Relaxed structures from a DFT study of interstitial Ta at the perfect screw dislocation in Si (Fd-3m)

They can include metastable forms and reference structures, such as a clean host or a free molecule. Learned potentials proposed many of the starting structures, and made any amorphous part.

The defect in the dipole's cell (Si576Ta, charge +3), relaxed in r2SCAN:
577
Lattice="20.3435 -18.8596 1.9249 19.8426 18.8596 -1.9245 0 0 15.3992" pbc="T T T"
Si 28.893 9.82 -0.96
Si 13.286 8.964 -0.69
Si 26.658 9.085 -0.738
Si 13.279 6.609 -0.626
Si 15.504 9.773 -0.555
Si 24.414 13.015 -0.581
Si 17.762 5.884 -0.467
Si 24.44 5.947 -0.537
Si 19.976 6.696 -0.464
Si 19.972 9.052 -0.503
Si 22.195 9.852 -0.543
Si 15.506 12.132 -0.521
Si 22.191 12.211 -0.489
Si 17.723 12.936 -0.449
Si 17.787 3.529 -0.324
Si 17.705 15.292 -0.313
Si 19.914 16.107 -0.296
Si 13.567 -0.45 0.047
Si 15.731 0.367 -0.029
Si 39.062 0.387 0.008
Si 19.853 18.46 -0.044
Si 26.65 -0.373 0.051
Si 5.597 0.443 0.077
Si 28.784 0.547 0.222
Si 24.648 -3.512 0.377
Si 13.502 -2.809 0.359
Si 5.488 2.788 0.358
Si 34.524 3.47 0.388
Si 32.304 2.649 0.509
Si 11.317 -3.7 0.642
Si 26.859 -2.694 0.587
Si 7.719 3.509 0.609
Si 11.307 -6.018 0.717
Si 7.714 5.883 0.705
Si 30.011 6.667 0.842
Si 29.148 -9.033 0.927
Si 29.15 -6.667 0.851
Si 30.018 9.028 0.917
Si 9.055 -6.681 1.041
Si 9.93 9.015 0.975
Si 9.927 6.651 1.053
Si 31.367 -5.904 1.189
Si 27.738 3.674 1.234
Si 27.756 5.999 1.164
Si 12.165 9.76 1.194
Si 25.547 9.857 1.233
Si 31.36 -3.531 1.286
Si 12.203 2.679 1.348
Si 14.409 5.846 1.343
Si 25.546 12.221 1.296
Si 6.766 -2.659 1.374
Si 16.629 6.649 1.434
Si 23.323 6.719 1.399
Si 16.626 9.007 1.385
Si 23.319 9.077 1.367
Si 18.845 9.811 1.424
Si 14.384 12.913 1.393
Si 4.548 -3.481 1.497
Si 33.588 -2.801 1.533
Si 25.535 2.794 1.543
Si 14.422 3.488 1.491
Si 21.102 5.925 1.465
Si 18.84 12.168 1.471
Si 21.057 12.973 1.458
Si 10.285 -0.547 1.602
Si 18.914 2.746 1.631
Si 21.119 3.57 1.592
Si 21.032 15.328 1.603
Si 33.474 -0.457 1.808
Si 23.202 -0.392 1.8
Si 2.198 0.418 1.903
Si 12.404 0.356 1.882
Si 18.987 0.395 1.904
Si 25.468 0.435 1.89
Si 35.698 0.36 1.909
Si 16.78 -0.428 1.951
Si 6.678 -0.336 2.024
Si 23.381 -2.706 2.138
Si 19.159 -16.12 2.183
Si 21.369 -15.306 2.202
Si 21.212 -3.548 2.202
Si 16.83 -2.782 2.186
Si 21.35 -12.949 2.336
Si 19.08 -6.703 2.338
Si 21.297 -5.902 2.344
Si 14.617 -3.587 2.29
Si 35.654 2.704 2.266
Si 4.363 3.575 2.284
Si 16.881 -12.223 2.375
Si 23.568 -12.149 2.411
Si 16.873 -9.862 2.426
Si 23.569 -9.79 2.441
Si 19.095 -9.062 2.383
Si 14.63 -5.944 2.421
Si 14.657 -13.025 2.465
Si 25.811 -6.64 2.493
Si 10.154 -2.77 2.509
Si 12.412 -9.092 2.622
Si 25.792 -8.996 2.581
Si 12.414 -6.742 2.629
Si 28.048 -3.489 2.625
Si 31.153 3.483 2.552
Si 28.036 -5.859 2.721
Si 28.864 0.568 2.696
Si 8.814 2.869 2.655
Si 31.151 5.849 2.693
Si 8.711 0.564 2.93
Si 28.894 9.832 2.896
Si 7.936 -5.861 3.031
Si 11.06 5.849 3.043
Si 32.514 -6.749 3.111
Si 28.902 2.865 3.072
Si 26.664 6.719 3.15
Si 26.663 9.078 3.138
Si 7.946 -3.493 3.153
Si 30.266 -2.779 3.238
Si 11.06 3.483 3.184
Si 13.283 6.635 3.23
Si 13.28 8.996 3.166
Si 24.439 5.947 3.324
Si 19.97 9.043 3.347
Si 15.505 9.782 3.296
Si 22.191 9.845 3.305
Si 15.5 12.139 3.329
Si 24.41 13.004 3.258
Si 17.755 5.876 3.38
Si 19.973 6.685 3.384
Si 22.188 12.204 3.358
Si 17.717 12.943 3.402
Si 34.716 -3.59 3.45
Si 36.926 -2.784 3.55
Si 3.397 -2.714 3.477
Si 15.562 2.701 3.47
Si 22.253 2.779 3.517
Si 17.775 3.518 3.519
Si 24.455 3.594 3.466
Si 17.696 15.301 3.54
Si 19.906 16.11 3.559
Si 3.244 -0.374 3.82
Si 36.875 -0.429 3.784
Si 15.604 0.358 3.828
Si 22.262 0.436 3.78
Si 39.08 0.385 3.833
Si 19.833 18.461 3.83
Ta 24.57 -1.139 3.932
Si 13.379 -0.457 3.928
Si 20.093 -0.411 3.856
Si 26.997 -0.345 3.874
Si 5.408 0.439 3.895
Si 32.492 0.357 3.851
Si 22.496 -16.091 4.103
Si 18.029 -15.346 4.139
Si 17.941 -3.57 4.131
Si 20.153 -2.759 4.119
Si 30.371 -0.553 4.133
Si 13.488 -2.802 4.208
Si 5.474 2.797 4.21
Si 18.007 -12.987 4.28
Si 24.691 -12.93 4.337
Si 20.229 -12.182 4.27
Si 20.221 -9.821 4.311
Si 15.752 -6.726 4.334
Si 22.42 -6.659 4.298
Si 17.971 -5.926 4.26
Si 24.736 -3.585 4.307
Si 34.517 3.487 4.25
Si 13.539 -12.243 4.435
Si 15.757 -9.085 4.367
Si 22.447 -9.024 4.355
Si 24.669 -5.932 4.389
Si 32.293 2.68 4.389
Si 26.914 -12.153 4.509
Si 13.537 -9.889 4.501
Si 26.919 -9.798 4.523
Si 11.256 -3.524 4.457
Si 26.982 -2.668 4.492
Si 7.659 3.685 4.495
Si 11.266 -5.899 4.552
Si 7.673 6.003 4.571
Si 29.158 -6.687 4.706
Si 30.024 6.657 4.684
Si 29.146 -9.046 4.774
Si 9.935 9.023 4.828
Si 30.02 9.02 4.761
Si 9.05 -6.665 4.898
Si 9.924 6.666 4.898
Si 31.409 -6.023 5.025
Si 27.81 5.888 5.025
Si 31.424 -3.705 5.106
Si 27.822 3.511 5.128
Si 12.163 9.774 5.071
Si 25.532 9.876 5.08
Si 25.532 12.231 5.149
Si 6.774 -2.692 5.194
Si 12.213 2.649 5.225
Si 14.408 5.833 5.19
Si 23.314 6.718 5.249
Si 16.626 9.003 5.234
Si 23.312 9.076 5.217
Si 4.553 -3.498 5.335
Si 14.43 3.471 5.344
Si 21.099 5.91 5.312
Si 16.629 6.642 5.285
Si 18.847 9.809 5.272
Si 18.844 12.169 5.317
Si 14.386 12.914 5.253
Si 21.063 12.976 5.305
Si 33.605 -2.811 5.382
Si 8.691 0.533 5.45
Si 25.59 2.798 5.385
Si 21.116 3.548 5.43
Si 21.041 15.334 5.448
Si 18.904 2.743 5.474
Si 33.658 -0.452 5.688
Si 6.573 -0.369 5.729
Si 18.963 0.391 5.727
Si 25.857 0.478 5.724
Si 16.776 -0.433 5.756
Si 2.196 0.416 5.802
Si 35.825 0.362 5.765
Si 23.409 -0.352 5.882
Si 12.299 0.325 5.875
Si 19.165 -16.123 6.028
Si 21.377 -15.315 6.047
Si 16.818 -2.785 6.029
Si 14.608 -3.593 6.135
Si 21.305 -3.532 6.061
Si 35.674 2.703 6.108
Si 4.359 3.574 6.14
Si 21.355 -12.957 6.184
Si 16.883 -12.213 6.228
Si 19.102 -9.053 6.238
Si 19.093 -6.692 6.194
Si 21.316 -5.891 6.212
Si 23.535 -2.757 6.178
Si 14.661 -13.015 6.325
Si 23.574 -12.158 6.26
Si 16.879 -9.853 6.279
Si 23.569 -9.8 6.295
Si 14.63 -5.948 6.262
Si 12.409 -9.088 6.444
Si 25.798 -9.029 6.428
Si 12.406 -6.73 6.431
Si 25.804 -6.667 6.379
Si 8.822 2.754 6.362
Si 31.124 3.483 6.434
Si 28.05 -3.528 6.507
Si 10.163 -2.881 6.502
Si 28.028 -5.889 6.572
Si 31.135 5.853 6.552
Si 30.363 -0.575 6.659
Si 28.892 9.819 6.739
Si 10.266 -0.576 6.78
Si 7.919 -5.858 6.889
Si 11.043 5.844 6.886
Si 32.51 -6.731 7.01
Si 7.915 -3.493 7.031
Si 30.292 -2.88 6.957
Si 11.029 3.477 7.005
Si 26.659 6.728 6.951
Si 13.286 8.964 7.01
Si 26.657 9.078 6.96
Si 28.917 2.753 7.079
Si 13.279 6.609 7.073
Si 15.504 9.773 7.145
Si 24.413 13.014 7.117
Si 17.762 5.881 7.232
Si 24.442 5.936 7.159
Si 19.981 6.682 7.234
Si 19.974 9.043 7.196
Si 22.194 9.85 7.157
Si 15.506 12.132 7.18
Si 22.19 12.21 7.211
Si 34.715 -3.591 7.308
Si 3.415 -2.716 7.318
Si 15.579 2.708 7.328
Si 24.458 3.579 7.302
Si 17.722 12.937 7.25
Si 36.922 -2.781 7.411
Si 22.239 2.804 7.381
Si 17.788 3.525 7.374
Si 17.703 15.293 7.387
Si 19.912 16.108 7.404
Si 32.397 0.325 7.564
Si 13.567 -0.451 7.746
Si 3.373 -0.373 7.678
Si 20.057 -0.411 7.684
Si 36.872 -0.431 7.681
Si 15.731 0.367 7.67
Si 39.06 0.387 7.705
Si 22.242 0.46 7.715
Si 19.851 18.46 7.655
Si 26.694 -0.395 7.775
Si 5.597 0.443 7.776
Si 22.49 -16.089 7.963
Si 18.04 -15.339 7.983
Si 17.945 -3.565 7.97
Si 20.162 -2.76 7.952
Si 28.804 0.534 8.008
Si 18.014 -12.983 8.127
Si 20.232 -12.181 8.116
Si 17.965 -5.923 8.11
Si 24.691 -3.527 8.126
Si 13.5 -2.81 8.059
Si 5.487 2.787 8.058
Si 34.527 3.472 8.089
Si 24.692 -12.929 8.198
Si 20.225 -9.823 8.161
Si 15.753 -9.083 8.218
Si 22.447 -9.025 8.205
Si 15.744 -6.724 8.184
Si 22.444 -6.666 8.157
Si 32.308 2.65 8.211
Si 13.526 -12.23 8.288
Si 13.524 -9.865 8.349
Si 24.671 -5.883 8.259
Si 11.315 -3.7 8.342
Si 26.895 -2.711 8.319
Si 7.719 3.509 8.308
Si 26.908 -12.133 8.408
Si 26.916 -9.784 8.404
Si 11.306 -6.019 8.416
Si 7.713 5.882 8.405
Si 30.018 6.674 8.542
Si 29.152 -9.044 8.629
Si 29.159 -6.682 8.561
Si 30.022 9.033 8.617
Si 9.053 -6.682 8.74
Si 9.931 9.011 8.679
Si 9.927 6.649 8.754
Si 31.371 -5.905 8.891
Si 27.758 3.69 8.942
Si 27.766 6.01 8.865
Si 12.165 9.758 8.894
Si 25.547 9.856 8.93
Si 31.373 -3.531 8.996
Si 12.202 2.679 9.048
Si 14.408 5.845 9.042
Si 25.545 12.221 8.994
Si 6.764 -2.66 9.073
Si 16.629 6.648 9.133
Si 23.326 6.713 9.097
Si 16.626 9.005 9.084
Si 23.319 9.073 9.065
Si 18.845 9.81 9.12
Si 14.384 12.913 9.094
Si 4.546 -3.481 9.196
Si 33.598 -2.801 9.237
Si 25.574 2.802 9.233
Si 14.422 3.487 9.19
Si 21.105 5.917 9.169
Si 18.84 12.167 9.169
Si 21.056 12.972 9.157
Si 10.285 -0.548 9.301
Si 18.913 2.742 9.331
Si 21.121 3.558 9.306
Si 21.031 15.327 9.303
Si 33.481 -0.456 9.508
Si 23.359 -0.392 9.635
Si 2.197 0.418 9.602
Si 12.404 0.356 9.582
Si 18.98 0.39 9.611
Si 25.512 0.448 9.577
Si 35.703 0.361 9.608
Si 16.776 -0.43 9.652
Si 6.677 -0.336 9.724
Si 19.158 -16.12 9.882
Si 21.368 -15.307 9.901
Si 21.284 -3.543 9.911
Si 16.832 -2.784 9.884
Si 21.349 -12.95 10.036
Si 19.089 -6.7 10.04
Si 14.618 -3.587 9.987
Si 23.496 -2.736 9.958
Si 35.657 2.705 9.966
Si 4.362 3.574 9.984
Si 16.882 -12.221 10.075
Si 23.568 -12.151 10.111
Si 16.876 -9.86 10.126
Si 23.57 -9.792 10.146
Si 19.098 -9.059 10.085
Si 14.631 -5.943 10.12
Si 21.308 -5.899 10.055
Si 14.659 -13.024 10.165
Si 25.804 -6.642 10.227
Si 10.152 -2.77 10.208
Si 12.416 -9.089 10.321
Si 25.791 -8.995 10.286
Si 12.415 -6.74 10.328
Si 28.062 -3.512 10.339
Si 31.159 3.486 10.253
Si 28.038 -5.876 10.425
Si 8.814 2.868 10.354
Si 31.154 5.851 10.393
Si 28.82 0.563 10.524
Si 8.711 0.563 10.63
Si 28.895 9.834 10.595
Si 7.935 -5.862 10.73
Si 11.06 5.848 10.745
Si 32.515 -6.751 10.813
Si 28.912 2.872 10.781
Si 26.663 6.727 10.847
Si 26.663 9.084 10.836
Si 7.945 -3.494 10.851
Si 30.269 -2.778 10.939
Si 11.06 3.483 10.884
Si 13.283 6.634 10.929
Si 13.28 8.996 10.866
Si 24.441 5.943 11.022
Si 19.969 9.047 11.043
Si 15.505 9.781 10.995
Si 22.192 9.844 11.003
Si 15.5 12.138 11.03
Si 24.41 13.004 10.957
Si 17.755 5.876 11.079
Si 19.971 6.69 11.08
Si 22.189 12.203 11.057
Si 17.718 12.943 11.101
Si 34.718 -3.591 11.156
Si 3.396 -2.715 11.176
Si 15.561 2.701 11.169
Si 22.249 2.778 11.246
Si 17.775 3.518 11.219
Si 24.458 3.586 11.154
Si 17.697 15.3 11.241
Si 36.927 -2.783 11.252
Si 19.907 16.11 11.26
Si 26.789 -0.339 11.441
Si 3.243 -0.374 11.52
Si 36.875 -0.43 11.485
Si 15.605 0.359 11.53
Si 22.284 0.425 11.522
Si 39.081 0.385 11.533
Si 19.833 18.461 11.53
Si 13.379 -0.457 11.629
Si 20.1 -0.403 11.559
Si 5.408 0.438 11.594
Si 32.51 0.359 11.554
Si 22.496 -16.092 11.802
Si 18.031 -15.345 11.839
Si 17.949 -3.569 11.824
Si 20.161 -2.755 11.805
Si 30.398 -0.555 11.834
Si 24.649 -3.495 11.94
Si 13.486 -2.801 11.904
Si 5.474 2.797 11.91
Si 18.008 -12.987 11.98
Si 24.69 -12.932 12.038
Si 20.228 -12.182 11.97
Si 20.223 -9.822 12.012
Si 15.754 -6.725 12.033
Si 22.443 -6.66 12.001
Si 17.972 -5.925 11.958
Si 34.521 3.489 11.951
Si 13.541 -12.241 12.135
Si 15.758 -9.084 12.066
Si 22.445 -9.02 12.055
Si 24.666 -5.857 12.101
Si 26.864 -2.665 12.099
Si 32.301 2.681 12.088
Si 26.913 -12.154 12.21
Si 13.539 -9.887 12.201
Si 26.917 -9.801 12.225
Si 11.254 -3.524 12.154
Si 7.659 3.684 12.196
Si 11.266 -5.898 12.251
Si 7.673 6.002 12.27
Si 29.155 -6.691 12.411
Si 30.022 6.658 12.383
Si 29.144 -9.048 12.477
Si 9.934 9.024 12.529
Si 30.02 9.021 12.46
Si 9.05 -6.663 12.598
Si 9.924 6.666 12.6
Si 31.407 -6.027 12.725
Si 27.803 5.9 12.725
Si 31.419 -3.709 12.808
Si 27.811 3.529 12.815
Si 12.163 9.774 12.771
Si 25.533 9.88 12.78
Si 25.532 12.234 12.849
Si 6.774 -2.692 12.894
Si 12.212 2.649 12.925
Si 14.408 5.833 12.89
Si 23.314 6.721 12.947
Si 16.627 9.003 12.932
Si 23.314 9.079 12.916
Si 4.554 -3.498 13.034
Si 14.43 3.471 13.044
Si 21.093 5.933 13.012
Si 16.629 6.643 12.984
Si 18.847 9.812 12.97
Si 18.844 12.17 13.015
Si 14.385 12.914 12.952
Si 21.064 12.975 13.004
Si 33.6 -2.812 13.085
Si 8.691 0.533 13.149
Si 25.584 2.796 13.081
Si 21.106 3.581 13.129
Si 21.043 15.333 13.148
Si 18.903 2.748 13.177
Si 33.665 -0.452 13.393
Si 6.573 -0.369 13.429
Si 23.487 -0.384 13.421
Si 18.969 0.396 13.429
Si 25.697 0.452 13.379
Si 16.779 -0.431 13.458
Si 2.196 0.416 13.502
Si 35.829 0.361 13.469
Si 12.299 0.325 13.576
Si 19.166 -16.123 13.728
Si 21.377 -15.315 13.748
Si 16.814 -2.783 13.719
Si 14.606 -3.592 13.83
Si 21.288 -3.533 13.761
Si 23.503 -2.724 13.8
Si 35.675 2.702 13.809
Si 4.359 3.575 13.84
Si 21.355 -12.957 13.884
Si 16.884 -12.212 13.928
Si 19.1 -9.052 13.936
Si 19.092 -6.694 13.892
Si 21.311 -5.89 13.901
Si 14.662 -13.014 14.026
Si 23.574 -12.157 13.96
Si 16.878 -9.853 13.979
Si 23.569 -9.799 13.992
Si 14.629 -5.948 13.96
Si 12.408 -9.087 14.143
Si 25.795 -9.02 14.126
Si 12.406 -6.73 14.13
Si 25.794 -6.659 14.06
Si 28.008 -3.499 14.147
Si 8.822 2.754 14.062
Si 31.127 3.486 14.129
Si 10.164 -2.88 14.201
Si 28.014 -5.867 14.261
Si 30.368 -0.587 14.336
Si 31.135 5.854 14.251
Si 10.266 -0.576 14.48
Si 7.919 -5.857 14.589
Si 30.261 -2.888 14.645
Si 11.043 5.843 14.586
Si 32.509 -6.732 14.709
Si 7.917 -3.493 14.73
Si 11.029 3.477 14.706
Si 26.655 6.737 14.651
Si 28.911 2.774 14.755
Si 34.713 -3.591 15.007
Si 3.416 -2.716 15.018
Si 15.578 2.709 15.029
Si 24.455 3.594 14.992
Si 36.921 -2.782 15.111
Si 22.235 2.831 15.067
Si 22.279 0.487 15.221
Si 32.391 0.325 15.262
Si 3.373 -0.373 15.378
Si 20.087 -0.396 15.388
Si 36.874 -0.432 15.384
Si 20.134 -2.752 15.635
Si 22.491 -16.089 15.663
Si 18.041 -15.339 15.684
Si 17.926 -3.56 15.662
Si 18.014 -12.984 15.827
Si 20.232 -12.182 15.815
Si 22.436 -6.666 15.846
Si 17.962 -5.92 15.804
Si 24.692 -12.929 15.896
Si 20.223 -9.824 15.859
Si 15.751 -9.082 15.917
Si 22.444 -9.024 15.901
Si 15.743 -6.723 15.883
Si 24.658 -5.872 15.939
Si 13.526 -12.229 15.987
Si 13.522 -9.864 16.049
Si 26.908 -12.132 16.107
Si 26.916 -9.783 16.096
